formula & system & method & remark & change from the bulk in the spacing between cation layers 2 and 3 (counted from the surface, mean of both faces) [%] \\
\hline
M-phase (P21/c) ZrO$_2$ (-111) film with 5 layers of metal ions and vacuum on both sides & with 4 HF taken up on each face per 44 Å² cell & r2SCAN+rVV10 & not checked against measurements & 0.6 \\